Simulation summary

[transition-state theory on r²SCAN+rVV10] a-SiO₂ with a surface OH coverage of 4.1 per nm², reaction O-[C3H9Si]* + HfCp2Cl2 → O-Hf(C5H5)2Cl* + [C3H9Si]Cl (HfCp2Cl2 = dichlorobis(cyclopentadienyl)hafnium) at a full inhibitor layer of (dimethylamino)trimethylsilane (bound by SiMe3(NMe2) + H* → SiC3H9* + C2H7N; 2.8 per nm²), 10 Pa gas pressure, 1.45 nm² cell (remark: not checked against measurements; a higher saddle may lie on the way; one patch of a glass that a learned potential made; the slab has a lower form; with estimated vibrations): log10 of the site-normalised net rate (s⁻¹) at 150 °C, parallel reactions not considered = -28.7, log10 of the site-normalised net rate (s⁻¹) at 250 °C, parallel reactions not considered = -23.9, log10 of the site-normalised net rate (s⁻¹) at 350 °C, parallel reactions not considered = -20.5